Computed values

Formula & Space group & Theory & Total magnetic moment per atom [μB/atom] \\
\hline
ZrGeSi$_2$ & Cmcm & r2SCAN meta-GGA & 0.0 \\
Y2Ru2Al & P4/mbm & r2SCAN meta-GGA & 0.0 \\
tetragonal ThURh2Pt2 & #129 & r2SCAN meta-GGA & 0.0 \\
CsRb$_2$BiV$_2$O$_8$ & P$\bar{3}$m1 & r2SCAN meta-GGA & 0.0 \\
VCoB$_3$ & Cmcm & r2SCAN meta-GGA & 0.0 \\
B2 HfRu & Pm$\bar{3}$m & r2SCAN meta-GGA & 0.0 \\
CaPdBi & F-43m & r2SCAN+rVV10 & 0.0 \\
BaGd2NiO5 & Immm & r2SCAN+U & 0.0 \\
LiAl(CO$_3$)$_2$ & R$\bar{3}$ & HSE06 hybrid DFT & 0.0 \\
SrLa$_2$C$_6$ & Fmmm & r2SCAN+rVV10 & 0.0 \\
β-ZrNBr & - & r2SCAN+rVV10 & 0.0 \\
Tl$_2$ZrS$_3$ & P2$_1$/m & r2SCAN+rVV10 & 0.0 \\